Calculated properties

Compound & Symmetry & Case & Theory & Remark & Result \\
\hline
Co3IrRu3Ta & P-4m2, no. 115 & neutral vacancy on the iridium sublattice, 32-atom cell & r2SCAN meta-GGA & - & average outward displacement of the defect's nearest neighbors -0.035 Å; maximum change in position of a host atom 0.112 Å \\
O6PbSc2Zr & Pmn21, no. 31 & neutral vacancy on the zirconium sublattice, 40-atom cell & r2SCAN+SOC & doubtful & theoretical largest eigenvalue gap in the neighborhood of the Fermi level 1.877 eV \\
MoNb4S10 & R3m, no. 160 & neutral vacancy on the sulfur sublattice (site 5 of 10), 45-atom cell, from the pure elements & HSE06+D3(BJ) & doubtful: it includes the strain energy of another functional's geometry & E_f 2.7 eV \\
CN3Nb2Ti2 & P4mm, no. 99 & neutral carbon-on-nitrogen antisite (site 3 of 3), 32-atom cell & r2SCAN+SOC & - & density of electronic states g(E) within roughly 0.4 eV on either side of the Fermi level 0.407 states/eV per atom \\
AgCu & P4/mmm & (110) surface, 4.1 Å film & GGA-PBEsol & doubtful & density of electronic states g(E) within roughly 0.2 eV on either side of the Fermi level 0.247 states/eV per atom \\
Co2Cu5 & R-3m & - & MACE-MPA-0 (machine-learned potential) & - & VRH shear modulus G 56.82 GPa; E_VRH 150.5 GPa; c11 247.2 GPa; c12 105.7 GPa; c13 78.88 GPa; c33 262.3 GPa \\
MoS3TeW & Pm, no. 6 & two-dimensional crystal, 2 layers & HSE06+D3 & - & theoretical smallest direct gap 1.897 eV \\
GaAlSSe2 & Cc & - & r2SCAN meta-GGA & - & average electron effective mass 0.27 m_e \\
Mn3O7Zn & R-3, no. 148 & cadmium replacing zinc, 1 in 4 & GAM & not the ground state & total spin magnetic moment of the cell 36 Bohr magnetons; highest spin magnetic moment among all atomic sites 3.077 Bohr magnetons \\
Mo5NbW2 & I4/mmm, no. 139 & neutral vacancy on the tungsten sublattice, 32-atom cell & HSE06 hybrid DFT & - & density of electronic states g(E) within roughly 0.4 eV on either side of the Fermi level 0.483 states/eV per atom \\
C3CrTaZr & Imm2, no. 44 & (010) slab, 6.7 Å film & WC & - & work function φ 3.8 eV \\
ZrTiZn4Al10 & P-1 & - & r2SCAN+SOC & doubtful: it includes the strain energy of another functional's geometry & formation energy per atom -0.2 eV atom⁻¹ \\